formula, space group, case, functional, remark, result
MgO, Fm-3m, "Ni on Mg's site, neutral, 2 unpaired electrons", HSE06 (partly with r²SCAN force constants) + T-matrix, not checked against measurements; leaves out scattering by the defect's spin or reorientation, resonant phonon-scattering frequency 6.0 THz
the gas-phase dissociation GaMe3(C2H4)⁻ → GaMe3⁻ + C2H4, -, -, ωB97M-V//ωB97X-D3(BJ), not checked against measurements, dissociation energy at 0 K 0.75 eV
reaction Zn(SH)2(g) + e⁻ → Zn(SH)⁺(g) + SH(g) + 2e⁻, -, -, PBE0-D3(BJ)//ωB97X-D3(BJ), not checked against measurements, thermochemical threshold energy at 0 K 11.71 eV
gas-phase reaction Ru(cymene) + Si(OH)(NH2)3 → RuH(OSi(NH2)3)(cymene), -, second reactant: a molecular model of a silanol on nitride; surface modeled: silicon nitride; cymene: p-cymene, transition-state theory with Eckart tunneling on ωB97M-V//ωB97X-D3(BJ) (ωB97X-V for some structures), "not checked against measurements; another of the model's groups binds in the highest saddle, which may lie too low; needs a change of spin, so may be far slower; overstated, as the saddle lies below the reactants", "log10 of the rate constant in cm³ molecule⁻¹ s⁻¹ (100 °C, singlet path, high-pressure limit) -9.6; log10 of the rate constant in cm³ molecule⁻¹ s⁻¹ (200 °C, singlet path, high-pressure limit) -9.8; log10 of the rate constant in cm³ molecule⁻¹ s⁻¹ (300 °C, singlet path, high-pressure limit) -10.9; log10 of the rate constant in cm³ molecule⁻¹ s⁻¹ (400 °C, singlet path, high-pressure limit) -11.9"
gas-phase DEA reaction Si(O)H(OH) + e⁻ → SiH(OH) + O⁻, -, -, ωB97M-V//ωB97X-D3(BJ), not checked against measurements, thermochemical threshold energy at 0 K 4.74 eV
gas-phase DEA reaction RuI2(CO)4 + e⁻ → RuI(CO)4 + I⁻, -, -, ωB97M-V//ωB97X-D3(BJ), not checked against measurements, thermochemical threshold energy at 0 K -0.76 eV
O vacancy in amorphous Ga–Zn–O with a cation ratio Ga:Zn of 5:1, -, -, HSE06, a learned potential made the glass; not checked against measurements; the RPA puts such levels lower in energy, "standard deviation over samples of the transition level (+2/0, between each charge's most stable site) 0.15 eV"
gas-phase dissociative electron attachment e⁻ + Sn(dmamp)2 → Sn(dmamp)⁻ (rearranged) + dmamp, -, dmamp: 1-dimethylamino-2-methyl-2-propoxo, ωB97M-V//ωB97X-D3(BJ), not checked against measurements, thermochemical threshold energy at 0 K 3.67 eV
beta-Si3N4, "P63/m, no. 176", "interstitial Rh atom, M_tot = 1 μ_B at q = 0, M_tot = 0 μ_B at q = -1", DD-r²SCAN, such values missed their lab check, emission width at 0 K (electron capture at charge 0) 0.46 eV
one Sn atom on free-standing monolayer 1H-WS2 with a vacancy of one W and three of its S neighbours (cut from the upper face), -, at the transition state for passing through, r²SCAN+rVV10, -, height above the sheet's mid-plane -1.34 Å; Bader charge of Sn 0.80 e; Hirshfeld moment of Sn 0.00 μB; net spin moment 0 μB; shortest Sn-S distance 2.42 Å; shortest Sn-W distance 2.65 Å
a-In-Ga-O (cation ratio In:Ga = 1:1), -, "In atom (bonded to 4 O; to 6 O without the defect; 2.63 Å from the defect) at an O vacancy (charge 0; the missing O was bonded to 1 In and 2 Ga; nearest metals Ga at 1.4 Å, Ga at 1.6 Å, In at 2.6 Å, In at 3.8 Å and In at 3.9 Å)", r2SCAN, "such values missed their lab check, which had only other elements; a learned potential made the glass", quadrupole coupling C_Q of ¹¹⁵In -429 MHz; field-gradient asymmetry η 0.37
the gas-phase dissociative ionization e⁻ + OsF3 → OsF2 + F⁺ + 2 e⁻, -, -, r²SCAN-D4//ωB97X-D3(BJ), not checked against measurements, thermochemical threshold energy at 0 K 21.66 eV